Sr2AsCl (R-3m) | PBEsol (remark: doubtful) | mean electronic dielectric constant ε∞: 5.985 | direction-averaged n(0): 2.446
PbZnSSe (P63mc) | PBEsol (remark: doubtful) | mean electronic dielectric constant ε∞: 8.236 | direction-averaged n(0): 2.870